DFT results

Formula, Symmetry, Case, Functional, Remark, Result
chromium dinitride, "P63/mmc, no. 194", magnesium interstitial, DFT-r2SCAN, may include the filling of a band, voltage for inserting one magnesium atom -3.18 V
Ir5Mn, "Cmmm, no. 65", -, DFT-r2SCAN, -, maximum on-site magnetic moment 3.40 μ_B; spontaneous magnetization 0.29 T; absolute spin polarisation at the Fermi level 20 %; energetic preference for ferromagnetism over the lowest-lying alternative ordering 76 meV per magnetic atom